With DFT (PBEsol), we obtain for trigonal MgCd2Te3 [P3m1] (+2.4% uniaxial strain along [11-20]) an electron band mass of 0.09 m_0. With DFT-LDA, we obtain for orthorhombic TlGaPAs [Pmm2] (+2% uniaxial strain along [001]) a cell volume per atom of 24.3 Å3/atom. With DFT (PBEsol), we obtain for tetragonal Rh2Ni3Al10 [P4/mmm] (+3% biaxial strain in the (001) plane) a length of lattice vector a of 4.295 Å, a cell length c of 13.28 Å, a ρ of 4.420 g/cm^3, an average nearest-neighbor distance ⟨dNN⟩ of 2.512 Å, a minimum first-shell distance around Ni of 2.488 Å and a first-shell Ni bond distance (max.) of 2.674 Å. Calculations on monoclinic LiLaO2 [C2/m] with DFT (PBEsol) yield an electron band mass of 0.56 m_0. With DFT (PBEsol), we obtain for rhombohedral Ti4C3 [R3m] (+2% uniaxial strain along [0001]) a cell volume per atom of 11.5 Å3/atom. With DFT (PBE), we obtain for hexagonal CuBi [P6_3/mmc] (+2.4% uniaxial strain along [1-100]) a cell volume per atom of 22.1 Å3/atom. Calculations on orthorhombic Ag2CuSn [Pmm2] (+2% biaxial strain in the (010) plane) with DFT (PBE) yield a density of states within about 0.2 eV of the Fermi energy of 0.288 states/eV per atom and a mean in-plane stress σ∥ (positive = tensile) of 2.310 GPa. With DFT-LDA, we obtain for monoclinic HfNbV2S8 [P2/m] (remark: doubtful: the cells may be in different spin or electronic states, so their differences needn't come from the stated change) a density of states within about 0.4 eV of the Fermi energy of 0.620 states/eV per atom. With DFT (PBEsol), we obtain for Co3GeSi2 [Cmmm] (-1% biaxial strain in the (010) plane) a net magnetic moment μ of 0.23 Bohr magnetons per atom. With DFT-LDA, we obtain for cubic zirconium oxide [Fm-3m] (on the lattice of CeO2) (remark: without LO-TO splitting) a maximum zone-center phonon frequency (no LO-TO splitting) of 427 cm⁻¹. In the lab, unstrained ZrO2 (monoclinic, P21/c) shows a highest zone-centre phonon of 757 cm⁻¹ (highest Raman-active mode, Raman spectroscopy). Calculations on Cu7Zn [P2/m] (+0.8% biaxial strain in the (001) plane) with PBE+D3(BJ) yield a DOS at the Fermi level of 0.292 states/eV per atom. Calculations on Hg2STe [P3m1] with r2SCANh (remark: doubtful: the k-mesh, or the interpolation on it, may be too coarse) yield a calculated direct gap Eg,dir of 0.273 eV. With DFT (PBEsol), we obtain for WSi2 [Fm-3m] a formation energy of 0.48 eV/atom. In experiments on WSi2 (I4/mmm), the formation enthalpy is -91.8 kJ/mol. Calculations on tetragonal LaB12Ge [P4/mmm] with MACE-MPA-0 (machine-learned potential) yield an elastic constant C44 of 13.12 GPa. With DFT (PBEsol), we obtain for Ba2FeTaO6 [Fm-3m] a maximum site-projected spin moment of 3.821 μB. Calculations on tetragonal Mg3Sn2Se2Te3 [I4mm] (at 2 GPa) with DFT (PBE) yield a cell volume per atom of 26.3 Å3/atom.